1. amorphous InGaZnO_x (In/Ga/Zn molar ratio 3/2/1), O atom (bonded to 1 In and 2 Ga; 2.70 Å from the defect) at interstitial H (charge -1; as H on metal; nearest metals Ga at 1.6 Å, Ga at 2.9 Å, In at 3.0 Å, Zn at 3.5 Å and Ga at 3.5 Å): r²SCAN (remark: such values missed their lab check; a learned potential made the glass; usually not the lowest form at this charge) quadrupole coupling C_Q of ¹⁷O 5.59 MHz, field-gradient asymmetry η 0.06
2. am-InGaZnO4, O atom (bonded to 1 In and 3 Zn; 2.79 Å from the defect) at an O vacancy holding two H (charge 0; as one H on metal and a hydroxyl; the missing O was bonded to 3 In; nearest metals In at 2.0 Å, In at 2.2 Å, In at 2.3 Å, Zn at 3.0 Å and In at 3.2 Å): r²SCAN (remark: such values missed their lab check; a learned potential made the glass; includes a lasting rearrangement of the glass) quadrupole coupling C_Q of ¹⁷O -0.88 MHz, field-gradient asymmetry η 0.68
3. amorphous InGaZnO_x (In/Ga/Zn molar ratio 4/1/1), O atom (bonded to 3 In and 1 Zn at 1.94 to 2.22 Å), pristine structure from quench run 5: HSE06 on r²SCAN geometries (remark: such values missed their lab check; a learned potential made the glass; the sign means little, as η is near 1) quadrupole coupling C_Q of ¹⁷O 1.41 MHz
4. amorphous InGaZnO_x (In/Ga/Zn molar ratio 1/4/1), O atom (bonded to 1 In and 2 Ga at 1.84 to 2.17 Å), pristine structure from quench run 5: HSE06 on r²SCAN geometries (remark: such values missed their lab check; a learned potential made the glass) quadrupole coupling C_Q of ¹⁷O 6.38 MHz
5. a-InGaO (In:Ga = 1:2), O atom (bonded to 1 In and 3 Ga; 2.74 Å from the defect) at an O vacancy holding one H (charge +1; as H on metal; the missing O was bonded to 1 In and 2 Ga; nearest metals Ga at 1.9 Å, In at 2.3 Å, Ga at 2.5 Å, Ga at 2.8 Å and Ga at 3.5 Å): r²SCAN (remark: such values missed their lab check; a learned potential made the glass) quadrupole coupling C_Q of ¹⁷O 1.82 MHz, field-gradient asymmetry η 0.31
6. a-GaZnO (Ga:Zn = 1:5), O atom (bonded to 1 Ga and 2 Zn; 3.11 Å from the defect) at interstitial H (charge -1; as a hydroxyl; nearest metals Ga at 2.3 Å, Zn at 2.6 Å, Zn at 2.7 Å, Ga at 2.7 Å and Ga at 3.4 Å): HSE06 on r²SCAN geometries (remark: such values missed their lab check; a learned potential made the glass; metals trap two of the electrons, and in HSE06 such forms are almost never as stable as charge +1) quadrupole coupling C_Q of ¹⁷O 5.62 MHz
7. a-GaZnO (Ga:Zn = 1:2), O atom (bonded to 1 Ga and 3 Zn at 1.85 to 2.32 Å), pristine structure from quench run 3: r²SCAN (remark: such values missed their lab check; a learned potential made the glass) quadrupole coupling C_Q of ¹⁷O -3.41 MHz, field-gradient asymmetry η 0.71
8. amorphous InGaZnO_x (In/Ga/Zn molar ratio 5/1/3), O atom (bonded to 3 In and 1 Zn; 2.87 Å from the defect) at an O vacancy with one H 2.4 Å away (charge -1; as H on metal; the missing O was bonded to 2 In, 1 Ga and 1 Zn; the metals nearest to the vacant site are In at 1.5 Å, In at 1.8 Å, Zn at 2.6 Å, Ga at 2.9 Å and Zn at 3.7 Å): HSE06 on r²SCAN geometries (remark: such values missed their lab check; a learned potential made the glass; it may ionize in a larger cell; metals trap two of the electrons, and in HSE06 such forms are almost never as stable as charge +1) quadrupole coupling C_Q of ¹⁷O -2.30 MHz
9. amorphous InGaZnO_x (In/Ga/Zn molar ratio 5/1/6), O atom (neighbours In at 2.12 Å (which has 5 O), In at 2.15 Å (6 O), In at 2.21 Å (3 O); 3.06 Å from the defect) at an O vacancy with one H 2.1 Å away (charge -1; as H on metal; the missing O was bonded to 2 In and 2 Zn; the metals nearest to the vacant site are In at 1.4 Å, Zn at 2.2 Å, Zn at 2.6 Å, Zn at 2.7 Å and In at 2.7 Å): r²SCAN (remark: such values missed their lab check; a learned potential made the glass; the structure isn't a minimum in HSE06; it may ionize in a larger cell; metals trap two of the electrons, and in HSE06 such forms are almost never as stable as charge +1) quadrupole coupling C_Q of ¹⁷O 4.43 MHz, field-gradient asymmetry η 0.44
10. a-InZnO (In:Zn = 1:2), O atom (neighbours Zn at 1.91 Å (which has 4 O), Zn at 1.92 Å (4 O), Zn at 1.92 Å (4 O), Zn at 2.10 Å (4 O); 2.66 Å from the defect) at an O vacancy with one H 2.9 Å away (charge -1; as H on metal; the missing O was bonded to 4 Zn; the metals nearest to the vacant site are Zn at 1.5 Å, Zn at 1.6 Å, Zn at 1.8 Å, Zn at 2.3 Å and Zn at 3.2 Å): LAK on r²SCAN geometries (remark: such values missed their lab check; a learned potential made the glass; it may ionize in a larger cell; metals trap two of the electrons, and in HSE06 such forms are almost never as stable as charge +1; the sign means little, as η is near 1) quadrupole coupling C_Q of ¹⁷O 1.91 MHz, field-gradient asymmetry η 0.91
11. amorphous InGaZnO_x (In/Ga/Zn molar ratio 1/2/1), O atom (bonded to 1 In, 1 Ga and 1 Zn; 3.73 Å from the defect) at interstitial H (charge +1; as a hydroxyl; nearest metals Ga at 2.3 Å, In at 2.6 Å, Ga at 2.8 Å, Ga at 2.8 Å and Ga at 2.9 Å): HSE06 on r²SCAN geometries (remark: such values missed their lab check; a learned potential made the glass) quadrupole coupling C_Q of ¹⁷O 5.69 MHz
12. amorphous In-Ga oxide (In:Ga = 1:5), O atom (bonded to 2 Ga at 1.80 to 1.82 Å), defect-free, quenched sample 5: HSE06 on r²SCAN geometries (remark: such values missed their lab check; a learned potential made the glass) quadrupole coupling C_Q of ¹⁷O -5.19 MHz
13. amorphous InGaZnO_x (In/Ga/Zn molar ratio 1/1/2), O atom (bonded to 1 In, 2 Ga and 1 Zn; 3.28 Å from the defect) at an O vacancy (charge +2; the missing O was bonded to 2 In and 1 Ga; nearest metals In at 2.3 Å, In at 2.3 Å, Ga at 3.2 Å, Ga at 3.3 Å and Ga at 3.3 Å): LAK on r²SCAN geometries (remark: such values missed their lab check; a learned potential made the glass; includes a lasting rearrangement of the glass) quadrupole coupling C_Q of ¹⁷O 3.88 MHz
14. a-InGaO (In:Ga = 1:1), O atom (bonded to 1 In and 2 Ga; 2.88 Å from the defect) at interstitial H (charge -1; as a hydroxyl; nearest metals In at 2.5 Å, In at 2.5 Å, In at 2.6 Å, In at 2.8 Å and Ga at 3.0 Å): HSE06 on r²SCAN geometries (remark: such values missed their lab check; a learned potential made the glass; metals trap two of the electrons, and in HSE06 such forms are almost never as stable as charge +1; includes a lasting rearrangement of the glass) quadrupole coupling C_Q of ¹⁷O 4.84 MHz
15. amorphous InGaZnO_x (In/Ga/Zn molar ratio 2/1/3), O atom (bonded to 2 In and 2 Zn; 2.67 Å from the defect) at an O vacancy holding two H (charge +2; as one H on metal and a hydroxyl; the missing O was bonded to 3 In and 1 Zn; nearest metals In at 2.0 Å, Zn at 2.3 Å, In at 2.4 Å, In at 2.8 Å and Zn at 2.8 Å): LAK on r²SCAN geometries (remark: such values missed their lab check; a learned potential made the glass) quadrupole coupling C_Q of ¹⁷O -2.15 MHz
16. a-GaZnO (Ga:Zn = 5:1), O atom (bonded to 2 Ga and 1 Zn; 2.87 Å from the defect) at an O vacancy holding one H (charge -1; as H on metal; the missing O was bonded to 3 Ga; nearest metals Ga at 1.8 Å, Ga at 1.8 Å, Ga at 1.9 Å, Zn at 3.6 Å and Ga at 3.6 Å): HSE06 on r²SCAN geometries (remark: such values missed their lab check; a learned potential made the glass; metals trap two of the electrons) quadrupole coupling C_Q of ¹⁷O 5.34 MHz
17. a-InGaO (In:Ga = 2:1), O atom (bonded to 4 In; to 5 In without the defect; 2.76 Å from the defect) at an O vacancy holding one H (charge +1; as H on metal; the missing O was bonded to 4 In; nearest metals In at 2.0 Å, In at 2.2 Å, In at 2.3 Å, In at 2.6 Å and In at 3.6 Å): LAK on r²SCAN geometries (remark: such values missed their lab check; a learned potential made the glass) quadrupole coupling C_Q of ¹⁷O -1.98 MHz
18. amorphous InGaZnO_x (In/Ga/Zn molar ratio 4/2/3), O atom (bonded to 3 In and 1 Zn; 3.66 Å from the defect) at an O vacancy holding one H (charge -1; as H on metal; the missing O was bonded to 2 In and 1 Ga; nearest metals In at 1.8 Å, In at 1.8 Å, Ga at 2.1 Å, In at 3.1 Å and Ga at 3.2 Å): LAK on r²SCAN geometries (remark: such values missed their lab check; a learned potential made the glass; it may ionize in a larger cell; metals trap two of the electrons, and in HSE06 such forms are almost never as stable as charge +1; the sign means little, as η is near 1) quadrupole coupling C_Q of ¹⁷O -2.90 MHz
19. amorphous InGaZnO_x (In/Ga/Zn molar ratio 1/3/2), O atom (bonded to 1 Ga and 2 Zn; 3.04 Å from the defect) at an O vacancy with one H 3.8 Å away (charge -1; as H on metal; the missing O was bonded to 3 Ga; the metals nearest to the vacant site are Ga at 1.4 Å, In at 2.1 Å, Zn at 2.4 Å, Ga at 3.3 Å and Ga at 3.4 Å): LAK on r²SCAN geometries (remark: such values missed their lab check; a learned potential made the glass; metals trap two of the electrons, and in HSE06 such forms are almost never as stable as charge +1) quadrupole coupling C_Q of ¹⁷O 4.91 MHz
20. a-InZnO (In:Zn = 1:5), O atom (bonded to 4 Zn at 1.99 to 2.20 Å), pristine structure from quench run 5: HSE06 on r²SCAN geometries (remark: such values missed their lab check; a learned potential made the glass) quadrupole coupling C_Q of ¹⁷O 2.73 MHz
21. a-GaZnO (Ga:Zn = 1:1), O atom (bonded to 2 Ga and 1 Zn; 2.41 Å from the defect) at interstitial H (charge -1; as H on metal; nearest metals Zn at 1.7 Å, Ga at 1.8 Å, Zn at 2.6 Å, Ga at 2.7 Å and Zn at 2.7 Å): HSE06 on r²SCAN geometries (remark: such values missed their lab check; a learned potential made the glass; usually not the lowest form at this charge) quadrupole coupling C_Q of ¹⁷O 5.42 MHz
22. amorphous InGaZnO_x (In/Ga/Zn molar ratio 1/1/4), O atom (bonded to 1 Ga and 2 Zn; to 1 Ga and 3 Zn without the defect; 3.36 Å from the defect) at an O vacancy holding one H (charge -1; as H on metal; the missing O was bonded to 1 In and 3 Zn; nearest metals Zn at 1.7 Å, Zn at 1.9 Å, Zn at 2.0 Å, In at 2.4 Å and Zn at 3.6 Å): LAK on r²SCAN geometries (remark: such values missed their lab check; a learned potential made the glass; it may ionize in a larger cell; metals trap two of the electrons, and in HSE06 such forms are almost never as stable as charge +1; includes a lasting rearrangement of the glass) quadrupole coupling C_Q of ¹⁷O 4.21 MHz
23. a-GaZnO (Ga:Zn = 2:1), O atom (bonded to 1 Ga and 3 Zn at 1.88 to 2.03 Å), pristine structure from quench run 4: r²SCAN (remark: such values missed their lab check; a learned potential made the glass) quadrupole coupling C_Q of ¹⁷O 3.35 MHz, field-gradient asymmetry η 0.58
24. amorphous InGaZnO_x (In/Ga/Zn molar ratio 2/1/1), O atom (bonded to 1 In and 3 Zn at 1.89 to 2.25 Å), pristine structure from quench run 8: r²SCAN (remark: such values missed their lab check; a learned potential made the glass) quadrupole coupling C_Q of ¹⁷O 1.42 MHz, field-gradient asymmetry η 0.36
25. amorphous InGaZnO_x (In/Ga/Zn molar ratio 3/1/1), O atom (bonded to 2 In and 1 Ga; 3.29 Å from the defect) at interstitial H (charge -1; as a hydroxyl; nearest metals In at 2.6 Å, Zn at 2.8 Å, In at 2.8 Å, In at 2.9 Å and In at 3.0 Å): LAK on r²SCAN geometries (remark: such values missed their lab check; a learned potential made the glass; it may ionize in a larger cell; metals trap two of the electrons, and in HSE06 such forms are almost never as stable as charge +1; includes a lasting rearrangement of the glass) quadrupole coupling C_Q of ¹⁷O 4.85 MHz
26. amorphous InGaZnO_x (In/Ga/Zn molar ratio 2/1/2), O atom (bonded to 1 In and 2 Zn; 3.43 Å from the defect) at an O vacancy holding one H (charge +1; as H on metal; the missing O was bonded to 2 In and 1 Ga; nearest metals In at 2.0 Å, Ga at 2.0 Å, In at 2.1 Å, Ga at 3.2 Å and Zn at 3.6 Å): LAK on r²SCAN geometries (remark: such values missed their lab check; a learned potential made the glass; includes a lasting rearrangement of the glass) quadrupole coupling C_Q of ¹⁷O -1.37 MHz
27. am-In2O3, O atom (bonded to 4 In at 2.14 to 2.39 Å), pristine structure from quench run 5: HSE06 on r²SCAN geometries (remark: such values missed their lab check; a learned potential made the glass) quadrupole coupling C_Q of ¹⁷O 2.64 MHz
28. a-InZnO (In:Zn = 2:1), O atom (bonded to 2 In and 1 Zn; 1.67 Å from the defect) at interstitial H (charge -1; as a hydroxyl; nearest metals Zn at 2.5 Å, Zn at 2.6 Å, In at 2.7 Å, In at 2.8 Å and In at 2.9 Å): LAK on r²SCAN geometries (remark: such values missed their lab check; a learned potential made the glass; metals trap two of the electrons, and in HSE06 such forms are almost never as stable as charge +1; includes a lasting rearrangement of the glass) quadrupole coupling C_Q of ¹⁷O 3.78 MHz
29. a-InZnO (In:Zn = 1:3), O atom (bonded to 3 Zn at 1.85 to 1.89 Å), pristine structure from quench run 6: r²SCAN (remark: such values missed their lab check; a learned potential made the glass) quadrupole coupling C_Q of ¹⁷O 4.61 MHz, field-gradient asymmetry η 0.60
30. amorphous In-Ga-Zn oxide (In:Ga:Zn = 3:1:2), O atom (bonded to 2 In and 2 Zn; 2.83 Å from the defect) at two interstitial H from a split H2 (charge 0; as one H on metal and a hydroxyl; the metals nearest to either H are Zn at 1.6 Å, Zn at 1.9 Å, Ga at 2.3 Å, Zn at 2.5 Å and In at 2.7 Å): LAK on r²SCAN geometries (remark: such values missed their lab check; a learned potential made the glass; includes a lasting rearrangement of the glass; the sign means little, as η is near 1) quadrupole coupling C_Q of ¹⁷O -1.10 MHz
31. am-Ga2O3, O atom (bonded to 3 Ga; 3.21 Å from the defect) at interstitial H (charge +1; as a hydroxyl; nearest metals Ga at 2.5 Å, Ga at 2.5 Å, Ga at 2.7 Å, Ga at 2.9 Å and Ga at 3.1 Å): LAK on r²SCAN geometries (remark: such values missed their lab check; a learned potential made the glass) quadrupole coupling C_Q of ¹⁷O 5.85 MHz
32. a-InZnO (In:Zn = 5:1), O atom (bonded to 3 In; 3.10 Å from the defect) at an O vacancy (charge +2; the missing O was bonded to 3 In; nearest metals In at 2.5 Å, In at 2.6 Å, In at 2.6 Å, In at 3.4 Å and In at 3.4 Å): HSE06 on r²SCAN geometries (remark: such values missed their lab check; a learned potential made the glass) quadrupole coupling C_Q of ¹⁷O 6.25 MHz